Calculations on the initial uptake of (1-ethyl-1,4-cyclohexadiene)(ethylbenzene)ruthenium with no inhibitor on bare (100)-oriented TiN relative to amorphous Si3N4 with surface group densities of 4.3 nm⁻² for NH2 and 4.3 nm⁻² for NH (precursor partial pressure 10 Pa) with transition-state theory on rev-vdW-DF2//r2SCAN+rVV10 (no better than guessing on published processes) (remark: this method missed its lab check on sticking probabilities; first steps on ideal surfaces, not a film's selectivity; one patch of a glass that a learned potential made; the limits are for a further step that takes 1 s or no time; the slab has a lower form; this approach missed its lab check on selectivity; uptake on Si3N4 is rough; uptake on TiN(100) may be too low) yield a lower bound of log10 of the TiN(100)-to-Si3N4 uptake-rate ratio at 150 °C of 5.5, a lower bound of log10 of the TiN(100)-to-Si3N4 uptake-rate ratio at 250 °C of 4.7, a lower bound of log10 of the TiN(100)-to-Si3N4 uptake-rate ratio at 350 °C of 4.2, an upper bound of the log10 uptake-rate ratio of TiN(100) to Si3N4 at 150 °C of 11.6, an upper bound of the log10 uptake-rate ratio of TiN(100) to Si3N4 at 250 °C of 8.9 and an upper bound of the log10 uptake-rate ratio of TiN(100) to Si3N4 at 350 °C of 7.2.